DFT results

Calculations on C8H14Cl2N10 (space group P-1) with r2SCAN+rVV10 shifted to the HSE06 gap yield a refractive index at 589 nm (at 25° from b) of 1.59, a refractive index at 589 nm (at 4° from a) of 1.86 and a refractive index at 589 nm (nearly perpendicular to the ab plane) of 2.83.